First-principles data

Mg2Cd2Te3Se (C2)
functional: r²SCAN and r²SCAN+rVV10
highest longitudinal-optic (LO) polar mode frequency: 294 cm-1

rhombohedral F6MnSi (R-3)
functional: r²SCAN+U and HSE06
highest longitudinal-optic (LO) polar mode frequency: 846 cm-1

HfMoO4 (C2/m)
functional: r²SCAN+U and HSE06
highest longitudinal-optic (LO) polar mode frequency: 763 cm-1

BaSeS3 (Pnma)
functional: r²SCAN and r²SCAN+rVV10
highest longitudinal-optic (LO) polar mode frequency: 388 cm-1